Calculated properties

Calculations on the Cs$_2$BaCd$_2$Te$_4$(010) surface (C2/m, monoclinic) (7.1 Å thick film) with DFT (r2SCAN) yield a conduction band minimum below the vacuum level of 2.57 eV.
Calculations on the AcZnPO(100) surface (P4/nmm, tetragonal) (10.2 Å thick film) with DFT (r2SCAN) yield a conduction band minimum below the vacuum level of 2.61 eV.
With DFT (r2SCAN), we obtain for the NiGeO$_3$(0001) surface (R-3, rhombohedral) (9.1 Å thick film) a conduction band minimum below the vacuum level of 3.47 eV.
Calculations on the CdZn$_4$Se$_4$Te(100) surface (I-4m2, tetragonal) (4.1 Å thick film) with mBEEF yield a conduction band minimum below the vacuum level of 3.50 eV.
Calculations on the (11-20) surface of Cd4HgS4Se (R3m) (4.2 Å film) with hybrid DFT (HSE06) yield a conduction band minimum below the vacuum level of 3.63 eV.
Calculations on the CuBiS$_2$(11-20) surface (R-3m, rhombohedral) (6.3 Å thick film) with DFT-PBEsol yield a conduction band minimum below the vacuum level of 4.58 eV.
Calculations on the YCuOSe(100) surface (P4/nmm, tetragonal) (5.8 Å thick film) with HISS yield a conduction band minimum below the vacuum level of 2.65 eV.
Calculations on the (010) surface of Ta2VO6 (C2/m) (5.6 Å film) with DFT (r2SCAN) yield a conduction band minimum below the vacuum level of 2.46 eV.
With HSEsol, we obtain for the Ba$_3$SiCl$_2$(100) surface (Immm, orthorhombic) (4.7 Å thick film) a conduction band minimum below the vacuum level of 1.71 eV.
Calculations on a sheet of Sn2Ge2S3Se5 (Pm) (3 layers) with rVV10 (remark: doubtful) yield a conduction band minimum below the vacuum level of 6.05 eV.
Calculations on the SrSnS$_2$(100) surface (P2$_1$/m, monoclinic) (8.4 Å thick film) with hybrid DFT (HSE06) yield a conduction band minimum below the vacuum level of 2.96 eV.
Calculations on the Cs$_2$CaClI$_3$(100) surface (Immm, orthorhombic) (10.7 Å thick film) with WC yield a conduction band minimum below the vacuum level of 1.70 eV.
With HISS, we obtain for the (100) surface of In3N2P (Imm2) (3.7 Å film) a conduction band minimum below the vacuum level of 3.50 eV.
With hybrid DFT (HSE06), we obtain for the CsH(10-10) surface (P6$_3$/mmc, hexagonal) (11.2 Å thick film) a conduction band minimum below the vacuum level of 0.42 eV.
Calculations on the Mg$_2$HfO$_4$(100) surface (C2/m, monoclinic) (10.6 Å thick film) with r²SCAN+rVV10 yield a conduction band minimum below the vacuum level of 2.06 eV.
Calculations on a sheet of LuScS2Br2 (Pmm2) (1 layer) with HISS yield a conduction band minimum below the vacuum level of 4.00 eV.
Calculations on the Rb$_2$MgCdF$_6$(110) surface (Fm-3m, cubic) (11.9 Å thick film) with DFT-PBEsol yield a conduction band minimum below the vacuum level of 3.98 eV.
Calculations on the (11-20) surface of Cd3HgTe4 (P3m1) (11.5 Å film) with HISS yield a conduction band minimum below the vacuum level of 3.80 eV.
With r²SCAN+rVV10, we obtain for the LiYS$_2$(100) surface (I4$_1$/amd, tetragonal) (10.8 Å thick film) a conduction band minimum below the vacuum level of 3.17 eV.
Calculations on a freestanding sheet of ThOPo (P4/nmm, tetragonal) (1 monolayer) with rVV10 yield a conduction band minimum below the vacuum level of 4.48 eV.
Calculations on a freestanding sheet of CoCl$_3$ (P-31m, trigonal) (2-layer-thick film) with HISS yield a conduction band minimum below the vacuum level of 4.81 eV.
With N12-SX, we obtain for the Ba$_2$CaS$_3$(100) surface (Immm, orthorhombic) (4.3 Å thick film) a conduction band minimum below the vacuum level of 1.46 eV.
With r²SCAN+SOC, we obtain for the (010) surface of Sc2SbBi (Pbcm) (3.6 Å film) a conduction band minimum below the vacuum level of 4.66 eV.
Calculations on the Cd$_2$P$_3$I(010) surface (C2/c, monoclinic) (4.6 Å thick film) with DFT (r2SCAN) yield a conduction band minimum below the vacuum level of 3.96 eV.